B3LYP predicts that monoclinic Bi3SbSeTe5 in Pm (remark: doubtful: it includes the strain energy of another functional's geometry) has a mixing energy relative to Sb4SeTe5 and Bi4SeTe5 in the P2/m structure of 1.859 meV/atom.